Calculated properties

Calculations on a SrGeN2(100) slab in P2_1/c, No. 14 with r2SCAN+rVV10 yield an ionization potential of 2.89 eV.
With r²SCAN, we obtain for TaNb2W2 in I4/mmm, No. 139 a density of 14.33 g/cm³, an energy above competing phases of 14 meV/atom, a cohesive energy of 7.41 eV/atom and a states at Fermi level of 0.88 per eV per atom.